Q: What does HSE06 give for Y2AuAg (space group Amm2)?
A: The lowest q = 0 optical phonon frequency ν_opt (minus sign if imaginary) is 79.85 cm-1.

Q: What does SevenNet-l3i5 (machine-learned potential) give for the sodium copper arsenide Na₂CuAs (space group Cmcm) (+2% uniaxial strain parallel to [001])?
A: The lowest q = 0 optical phonon frequency ν_opt (minus sign if imaginary) is 85.69 cm-1.

Task: estimate the r2SCAN result for CsCl-type CoSi (space group Pm-3m) (+1% uniaxial strain along [001], other dimensions held).
Answer: lowest q = 0 optical phonon frequency ν_opt (minus sign if imaginary) 283.4 cm-1

Task: estimate the BEEF-vdW result for AuAsS₂ (space group Pm).
Answer: lowest q = 0 optical phonon frequency ν_opt (minus sign if imaginary) 69.40 cm-1